{"compound": "rutile magnesium fluoride", "system": "-1% biaxial strain in the (001) plane", "method": "PBEsol", "unit-cell edge length a [angstrom]": 4.579, "c-axis lattice parameter [angstrom]": 3.075, "mass per unit volume [g/cm³]": 3.209, "average nearest-neighbor distance ⟨dNN⟩ [angstrom]": 1.965, "shortest F–neighbor distance in the first coordination shell [angstrom]": 1.965, "maximum first-shell bond length around fluorine [angstrom]": 1.996, "experiment": "unstrained MgF2 (P42/mnm): density = 3.2 g/cm³ (polycrystal, hot-pressed); unstrained MgF2 (sellaite, rutile type, P42/mnm): a = 4.621, c = 3.05 Å (291 K, X-ray diffraction)"}
{"compound": "ScGe2SbTe5", "space_group": "P3m1, #156", "system": "+1% biaxial strain in the (0001) plane", "method": "rev-vdW-DF2", "unit-cell edge length a [angstrom]": 4.258, "c-axis lattice parameter [angstrom]": 16.91, "mass per unit volume [g/cm³]": 5.941, "average nearest-neighbor distance ⟨dNN⟩ [angstrom]": 2.940, "shortest Ge–neighbor distance in the first coordination shell [angstrom]": 2.916, "maximum first-shell bond length around germanium [angstrom]": 3.115}